Computed values

With HSE06+D3, we obtain for Ag2ZnSiSe3S in Cm a total magnetic moment per atom of 0.00 μB per atom.
With optB86b-vdW, we obtain for antiperovskite Mn3GaC (remark: the magnetic order is undecided) a total magnetic moment per atom of 0.80 μB per atom. In experiments on it, the saturation moment per atom is 0.852 μB (cubic perovskite, ferromagnetic cubic phase).
Calculations on B4 Hf1 Ti1 in P6/mmm, no. 191 with r²SCAN yield a volumetric mass density of 8.11 g/cm³, a signed distance to the hull of all other phases (positive above) of 12 meV atom⁻¹, a cohesive energy (E_coh) of 7.05 eV per atom and a density of states at the Fermi energy of 0.11 per eV per atom.
With r2SCAN+rVV10, we obtain for Cu1 Rb1 Te3 in P2_1/c, no. 14 a calculated bandgap energy of 0.54 eV.
Calculations on Cu1 Sn6 Ti10 in P-31m, no. 162 with r²SCAN (remark: the magnetic order is undecided) yield a total magnetic moment per atom of 0.00 μB per atom.
Calculations on the (10-10) surface plane of Al2 Ca1 Ni3 in P6/mmm, no. 191 (spin polarisation off) with r²SCAN yield a surface energy per unit area of 1.61 J/m2.
With RPBE, we obtain for the (010) surface plane of Au4 Ca2 Zn3 in Cmce, no. 64 a RPBE-calculated hydrogen adsorption energy ΔE_H* of -0.08 eV.
With r2SCAN+D4, we obtain for the (10-2) surface plane of As1 Bi2 S2 in P-1, no. 2 a surface energy per unit area of 0.24 J/m2.
With r²SCAN, we obtain for Fe6AlGe in R-3m a maximum on-site magnetic moment of 2.68 μ_B, a spontaneous magnetization of 1.78 T, a spin polarization ratio at the Fermi energy (absolute value) of 62 % and an energy of the lowest non-ferromagnetic order relative to the ferromagnetic state of 29 meV per magnetic atom.
Calculations on N4 Nd1 Ta2 in Pnma, no. 62 with r²SCAN yield a G-modulus of 138 GPa and a Young's modulus of 349 GPa.
Calculations on Zn-site Ag in P4 Si1 Sn1 Zn2 in I-4, no. 82 with r2SCAN, against HSE06's band edges yield an E_A − E_V of 0.57 eV and a depth ΔE of the deepest defect level from the closer of E_c and E_v of 0.57 eV.
With HSE, we obtain for Sr12BiCu12Sc11Se36 in C2/m a calculated bandgap energy of 1.66 eV.